First-principles data

Zn substituting for Al in NbNi2Al in P63/mmc (1 in 8) was studied in PET-MAD-S 1.6 (machine-learned potential), where its energy of substitution equals 0.88 eV.

Within r2SCAN+rVV10, Pb_In (site 4 of 6) in In6AlSb7 in Cm (1 in 18) is found to have an energy of substitution of 1.14 eV.

Within MACE-MPA-0 (machine-learned potential), Te_Se (site 1 of 2) in Pb4SSe3 in Cmmm (1 in 12) is found to have an energy of substitution of 0.50 eV.

Ge_Ni (site 1 of 2) in T′-La438 (1 in 6) was studied in PBEsol (remark: doubtful: the cells may be in different spin or electronic states, so their differences needn't come from the stated change), where its energy of substitution equals -0.07 eV.

Within PBEsol, Hf_Y (site 4 of 4) in Y4Sc3InN8 in Imm2 (1 in 8) (remark: doubtful) is found to have an energy of substitution of -0.76 eV.

Re substituting for Pt in L12 TiPt3 in Pm-3m (1 in 24) was studied in HSE06 (remark: doubtful: it includes the strain energy of another functional's geometry), where its energy of substitution equals 1.04 eV.

Within r2SCAN, Bi_Te in Ga2Se2Te in I41md (1 in 6) is found to have an energy of substitution of 1.23 eV.

Within HSE06, Hg_Ga (next to 1 Ga and 3 Ir) in Sc3IrGa3 in C2/m (1 in 18) is found to have an energy of substitution of 1.31 eV.